DFT results

ZnZr2N in R3m | vdW-DF2 | volume per atom 17.5 Å^3/atom
CaMg5P4 in P-3m1, no. 164 | DFT-LDA | theoretical energy band gap 1.07 eV
BaSb in P-6m2, no. 187 | DFT (PBEsol) (remark: doubtful: the gap is so narrow that the bands may be crossed or inverted) | theoretical lowest direct bandgap 0.836 eV
Ba2SrRuS6 in R-3 | HSE06 hybrid DFT (remark: not the ground state) | magnetic moment 0.40 Bohr magnetons per atom
Hf2SnPtSe8 in P2/m, no. 10, uniaxial [100] strain of +2.4% | HSE06+D3(BJ) | electronic density of states near the Fermi level (within about 0.4 eV) 0.108 states/eV per atom | strain energy per atom 3.255 meV atom⁻¹ | σ (uniaxial, tension positive) 1.875 GPa
Sr2CaInN3 in P4/mmm | HSE06 hybrid DFT | electronic density of states near the Fermi level (within about 0.2 eV) 0.141 states/eV per atom
ordered Rb0.5Na0.5InBr2 in P2/m, no. 10 | HSE06 hybrid DFT | volume per atom 36.5 Å^3/atom
IrTeBr in P3m1 | rev-vdW-DF2 | formation energy per atom -0.31 eV per atom
ordered Zn2BiI0.5Br0.5 in I-4, no. 82 | SCAN | theoretical energy band gap 0.28 eV
MgY3O in Pm-3m, no. 221 | DFT-LDA | VRH Poisson's ratio 0.226 | longitudinal acoustic velocity (polycrystalline average) 5.588 km/s | transverse elastic wave velocity in the polycrystal 3.325 km/s | elastic Debye temperature θD 396.5 K
Sc2ZrZnCu2Al3 in Amm2, no. 38 | r2SCAN+SOC | formation energy per atom -0.45 eV per atom
Ca3Al2Te6 in R3, no. 146, -2% (0001) biaxial strain | HSE06 hybrid DFT | theoretical energy band gap 1.76 eV
Ga2Al2B3P7 in Imm2, no. 44 | DFT (PBEsol) | frequency of the lowest Γ-point optical mode (negative values denote imaginary frequencies) 81.93 1/cm
Ca2PbTe3 in P-3m1, no. 164 | HSE06 hybrid DFT | theoretical lowest direct bandgap 2.219 eV
Zr3FeRh2 in P4/mmm, no. 123 | SevenNet-0 (machine-learned potential) (remark: doubtful: it relaxed to a cell whose proportions differ from the given one's by over 8%) | formation energy per atom -0.60 eV per atom
Cu2HfP2 in P-3m1, no. 164, at a pressure of 2 GPa | optB88-vdW | theoretical energy band gap 0.00 eV